Simulation summary

hexagonal HfAl4C4 (space group P6_3mc)
functional: DFT-r2SCAN
net magnetic moment μ: 0.00 Bohr magnetons per atom

monoclinic V2(OH)2C (space group C2/m)
functional: r²SCAN+D4
net magnetic moment μ: 0.00 Bohr magnetons per atom

ZnCl2 (space group I-42d)
functional: DFT-HSE06
net magnetic moment μ: 0.00 Bohr magnetons per atom

trigonal Na2NiPt2Si3 (space group P3m1)
functional: r²SCAN+rVV10
net magnetic moment μ: 0.00 Bohr magnetons per atom